{"compound": "orthorhombic CaRhIn₄(100)", "space_group": "Pmma", "system": "a half-occupied layer of In termination above In and CaRhIn", "method": "r²SCAN", "outward displacement of the outermost In atoms relative to the slab centre [Å]": 0.21}
{"compound": "tetragonal CeMnGe(001)", "space_group": "P4/nmm", "system": "Ce termination above Ge", "method": "r²SCAN", "outward displacement of the outermost Ce atoms relative to the slab centre [Å]": -0.11}
{"compound": "rhombohedral ordered Hg₀.₂Cd₀.₈S(112̄0)", "space_group": "R3m", "system": "HgCd₄S₅ termination above HgCd₄S₅", "method": "r²SCAN+rVV10", "outward displacement of the outermost Hg atoms relative to the slab centre [Å]": -0.49, "outward displacement of the outermost Cd atoms relative to the slab centre [Å]": -0.47}
{"compound": "tetragonal LaRhAsN(100)", "space_group": "P4/nmm", "system": "LaRhAsN termination above LaRhAsN", "method": "r²SCAN", "outward displacement of the outermost La atoms relative to the slab centre [Å]": -0.26, "outward displacement of the outermost Rh atoms relative to the slab centre [Å]": -0.08, "outward displacement of the outermost As atoms relative to the slab centre [Å]": 0.17, "outward displacement of the outermost N atoms relative to the slab centre [Å]": -0.36}
{"compound": "orthorhombic ordered Ga₀.₂₅Al₀.₇₅N(110)", "space_group": "Pmn2₁", "system": "GaN termination above AlN", "method": "r²SCAN", "outward displacement of the outermost N atoms relative to the slab centre [Å]": -0.02, "outward displacement of the outermost Ga atoms relative to the slab centre [Å]": -0.21}
{"compound": "zuktamrurite (FeP₂)", "system": "(010) surface plane, P termination above Fe", "method": "r²SCAN", "outward displacement of the outermost P atoms relative to the slab centre [Å]": 0.06}
{"compound": "trigonal BaCa₂Se₃(101̄0)", "space_group": "P3̄m1", "system": "a half-occupied layer of BaSe termination above CaSe", "method": "r²SCAN+rVV10", "outward displacement of the outermost Se atoms relative to the slab centre [Å]": -0.13, "outward displacement of the outermost Ba atoms relative to the slab centre [Å]": 0.21}
{"compound": "orthorhombic NpPt(010)", "space_group": "Cmcm", "system": "Np termination above Pt", "method": "r²SCAN", "outward displacement of the outermost Np atoms relative to the slab centre [Å]": -0.04}
{"compound": "orthorhombic MnU₂N₃(101)", "space_group": "Immm", "system": "U termination above N", "method": "r²SCAN", "outward displacement of the outermost U atoms relative to the slab centre [Å]": -0.14}
{"compound": "orthorhombic Mn₃SiO₄F₂(010)", "space_group": "Pnma", "system": "Mn termination above F", "method": "r²SCAN+U", "outward displacement of the outermost Mn atoms relative to the slab centre [Å]": -0.20}
{"compound": "spinel MgIn₂O₄(311)", "system": "a half-occupied layer of In termination above 3 O", "method": "r²SCAN", "outward displacement of the outermost In atoms relative to the slab centre [Å]": -0.19}
{"compound": "SrPdIn", "space_group": "Pnma", "system": "(001) surface, ending in Sr over Pd", "method": "r²SCAN", "outward displacement of the outermost Sr atoms relative to the slab centre [Å]": 0.07}
{"compound": "monoclinic Ni₂Pt(100)", "space_group": "C2/m", "system": "NiPt termination above 2 Ni", "method": "r²SCAN", "outward displacement of the outermost Pt atoms relative to the slab centre [Å]": -0.02, "outward displacement of the outermost Ni atoms relative to the slab centre [Å]": -0.07}
{"compound": "Ce2Pt2Cd", "space_group": "P4/mbm", "system": "(201) surface, ending in half a plane of Cd over Ce", "method": "r²SCAN", "outward displacement of the outermost Cd atoms relative to the slab centre [Å]": -0.31}
{"compound": "monoclinic CaGe(PO₄)₂(001)", "space_group": "C2/m", "system": "a half-occupied layer of Ca termination above O", "method": "r²SCAN", "outward displacement of the outermost Ca atoms relative to the slab centre [Å]": -0.41}
{"compound": "monoclinic Ca₂CoIrO₆(001)", "space_group": "P2₁/c", "system": "a half-occupied layer of Ca₂O₂ termination above 2 O, CoIr, 2 O, Ca₂O₂ and 2 O", "method": "r²SCAN+U", "outward displacement of the outermost O atoms relative to the slab centre [Å]": 0.04, "outward displacement of the outermost Ca atoms relative to the slab centre [Å]": -0.32}
{"compound": "Hf2MnZn", "space_group": "P4/mmm", "system": "(102) surface, ending in Hf over MnZn", "method": "r²SCAN", "outward displacement of the outermost Hf atoms relative to the slab centre [Å]": 0.12}
{"compound": "normal spinel MgGa₂O₄(110)", "system": "a half-occupied layer of Ga termination above O", "method": "r²SCAN", "outward displacement of the outermost Ga atoms relative to the slab centre [Å]": -0.32}
{"compound": "Hf2NiAl8", "space_group": "P4/mmm", "system": "(113) surface, ending in 2 Al over HfAl", "method": "r²SCAN", "outward displacement of the outermost Al atoms relative to the slab centre [Å]": 0.12}
{"compound": "tetragonal Co₄Si(101)", "space_group": "I4/m", "system": "a half-occupied layer of Si termination above Co", "method": "r²SCAN", "outward displacement of the outermost Si atoms relative to the slab centre [Å]": -0.26}
{"compound": "C15 YFe₂(110)", "space_group": "Fd3̄m", "system": "a half-occupied layer of Fe termination above YFe", "method": "r²SCAN", "outward displacement of the outermost Fe atoms relative to the slab centre [Å]": -0.25}
{"compound": "rhombohedral Ca₃Au₄(101̄1)", "space_group": "R3̄", "system": "a half-occupied layer of Au termination above Ca, Au and Au", "method": "r²SCAN", "outward displacement of the outermost Au atoms relative to the slab centre [Å]": 0.51}
{"compound": "gersdorffite (NiAsS)", "space_group": "P2₁3", "system": "(210) surface plane, 2 As termination above 2 Ni", "method": "r²SCAN", "outward displacement of the outermost As atoms relative to the slab centre [Å]": -0.08}
{"compound": "HfGe2", "space_group": "Cmcm", "system": "(021) surface, ending in Ge over Ge and Hf", "method": "r²SCAN", "outward displacement of the outermost Ge atoms relative to the slab centre [Å]": -0.05}
{"compound": "elpasolite Cs₂KFeF₆(100)", "system": "a half-occupied layer of Cs termination above F", "method": "r²SCAN+U", "outward displacement of the outermost Cs atoms relative to the slab centre [Å]": -0.30}
{"compound": "tetragonal Ca₂YW₂O₈(AsO₄)", "space_group": "I4₁/a", "system": "(116) surface plane, O termination above O, O and O", "method": "r²SCAN", "outward displacement of the outermost O atoms relative to the slab centre [Å]": 0.01}
{"compound": "triclinic LaAg(SeO₄)₂(011̄)", "space_group": "P1̄", "system": "O termination above a half-occupied layer of O, LaSe and O", "method": "r²SCAN", "outward displacement of the outermost O atoms relative to the slab centre [Å]": -0.01}
{"compound": "Zr2Fe3Ge", "space_group": "P63/mmc", "system": "(10-10) surface, ending in half a plane of Ge over 2 Fe", "method": "r²SCAN", "outward displacement of the outermost Ge atoms relative to the slab centre [Å]": -0.16}
{"compound": "rhombohedral Zn₂In₂O₅(112̄0)", "space_group": "R3m", "system": "Zn₂In₂O₅ termination above Zn₂In₂O₅", "method": "r²SCAN", "outward displacement of the outermost Zn atoms relative to the slab centre [Å]": -0.35}
{"compound": "rhombohedral ScIn(BO₃)₂(101̄4)", "space_group": "R3̄", "system": "2 O termination above ScInB₂O₂", "method": "r²SCAN", "outward displacement of the outermost O atoms relative to the slab centre [Å]": -0.04}
{"compound": "tetragonal MgNbRu₂(100)", "space_group": "P4/mmm", "system": "a half-occupied layer of Ru termination above MgNb", "method": "r²SCAN", "outward displacement of the outermost Ru atoms relative to the slab centre [Å]": -0.29}
{"compound": "tetragonal La₂RhAl₄Ge₂(103)", "space_group": "I4/mmm", "system": "La termination above Al", "method": "r²SCAN", "outward displacement of the outermost La atoms relative to the slab centre [Å]": -0.17}